compound  system  theory  remark  areal number density of film O to electrode Ru contacts [per nm²]  length of the shortest contact between oxygen in the film and ruthenium in the electrode [Å]  average contact length d_avg from oxygen in the film to ruthenium in the electrode [Å]  areal number density of film F to electrode Ru contacts [per nm²]  length of the shortest contact between fluorine in the film and ruthenium in the electrode [Å]  average contact length d_avg from fluorine in the film to ruthenium in the electrode [Å]
RuO2/o-Hf0.5Zr0.5O2/RuO2 stack in short circuit ((001)-oriented Pca2_1 film, O-terminated (100) electrodes)  8 cation planes thick, ordered alloy, rutile RuO2 strained to fit the film, abrupt single-domain model, polarization counted from cubic fluorite, with 1/2 O removed and 1/2 F added for each outermost cation at its top interface, polarized away from the top interface, at the interface that the polarization points away from  r2SCAN+rVV10  not checked against measurements; the film reconstructed here  3.8  1.98  1.99  3.8  2.03  2.07